Q: What does r2SCAN give for ZrIrCo (Imma)?
A: The formation energy from the elements is -0.5 eV/atom.

Q: What does SCAN+rVV10 give for H₆NaPrRu (F4̄3m, #216)?
A: The atomic volume is 10 A^3/atom.

Task: estimate the EAM (force field) result for Co₉Ta₂W (R3m, #160) (under biaxial strain of +1.5% in the (101̄0) plane).
Answer: atomic volume 12 A^3/atom

Q: What does LDA give for CdPd₂Sc (Fm3̄m, #225)?
A: The atomic volume is 16 A^3/atom.

Task: estimate the PET-MAD-S 1.6 (machine-learned potential) result for MoPd7 (I4/mmm) (-0.75% biaxial strain in the (100) plane).
Answer: E_strain 1.130 meV atom⁻¹ and average in-plane stress (σxx + σyy)/2 (tensile > 0) -1.645 GPa

Task: estimate the HSE06+D3(BJ) result for C22H14N2O2S (C2/c) (+0.8% biaxial strain in the (100) plane) (remark: doubtful).
Answer: average electron effective mass 3.73 m_e

Task: estimate the PBEsol+DMFT result for Al₅GeMn₆ (Cmmm, #65).
Answer: largest long-lived d-shell local moment in the paramagnetic state 1.997 μB and instantaneous d-shell moment (maximum over sites) 2.595 μB

Q: What does rev-vdW-DF2 give for NbPtS₆Sn (P3m1, #156)?
A: The formation energy from the elements is -0.7 eV/atom.

Task: estimate the SG4 result for AuHf₂Ni₂ (P4/mbm, #127) (under biaxial strain of -2% in the (100) plane).
Answer: atomic volume 15 A^3/atom

Q: What does MACE-MPA-0 (machine-learned potential) give for Mn4CoIr3 (I4/mmm)?
A: The stiffness matrix element C44 is 160.9 GPa, the Hill-averaged Poisson ratio is 0.310, the longitudinal sound velocity vl (polycrystalline) is 5.193 km/s, the polycrystalline transverse sound velocity is 2.724 km/s and the Debye temperature from elastic constants is 380.3 K.

Q: What does PET-OMAD-S (machine-learned potential) give for PbGe2Si5 (Pmm2) (-1.2% uniaxial strain along [001])?
A: The atomic volume is 23 A^3/atom.

Task: estimate the PET-OMat-S+D3(BJ) (machine-learned potential) result for C₁₀H₁₈Br₂N₄S₂Sn (P1̄, #2) (under an applied pressure of 2 GPa).
Answer: lowest ω_opt(Γ) (< 0 if imaginary) 53.56 cm-1

Task: estimate the mBEEF result for CuInPdZr (P4̄3m, #215) (remark: doubtful: it includes the strain energy of another functional's geometry).
Answer: total-energy difference E − E(ordered F4̄3m) 5.639 meV atom⁻¹

Q: What does SCAN give for FeI3 (P63/mcm) (on the lattice of RuI3)?
A: The magnetic moment per atom is 1.2 μB/atom.

Q: What does RPA@r2SCAN give for Ga₃N₈Sc₅ (C222, #21)?
A: The formation energy from the elements is -1.3 eV/atom.

Task: estimate the DD-RSH-CAM result for C₆H₁₆Cu₂N₂O₁₂ (P1̄, #2) (under an applied pressure of 0.5 GPa).
Answer: theoretical minimum vertical band gap 1.461 eV